Calculated properties

HSE06 ΔSCF on r2SCAN+rVV10 geometries predicts that a C atom (in a molecule with no bond to the surface; bonded to 3 H and O; one of 3 alike) of intact adsorbed SiPh(OMe)3 on CH₃-terminated amorphous SiO₂ (4.1 Si-CH₃ nm⁻²) (θ = 0.69 nm⁻²) (remark: not checked against measurements; one small patch, and a learned potential made the glass) has a core-level C 1s binding-energy shift (relative to C bonded to 3 H and O in gaseous SiPh(OMe)3) of -0.62 eV.

PBEsol ΔSCF on r2SCAN+rVV10 geometries predicts that a C atom (bonded to 2 H, N and C; one of 2 alike) of intact adsorbed SiMe3(NEt2) on Ru(0001), with a quarter layer of O in hcp hollows (2×2) (coverage 0.99 per nm²) (remark: not checked against measurements) has a core-level C 1s binding-energy shift (relative to C bonded to 2 H, N and C in gaseous SiMe3(NEt2), after adding the adsorbate-free surface's work function) of -0.59 eV.

r2SCAN ΔSCF on r2SCAN+rVV10 geometries gives a C atom (bonded to 3 H and C; one of 2 alike) of intact adsorbed iPrOH on fluorinated monoclinic HfO2(-111), with 18.3 F per nm² (coverage 0.76 per nm²) (remark: not checked against measurements; the surface is metastable, as it has a lower form; a bond of the surface opens) a core-level C 1s binding-energy shift (relative to C bonded to 3 H and C in gaseous iPrOH) of 0.31 eV, an initial-state part of the C 1s shift (relative to C bonded to 3 H and C in gaseous iPrOH) of 1.24 eV and a final-state (screening) part of the C 1s shift (relative to C bonded to 3 H and C in gaseous iPrOH) of -0.93 eV.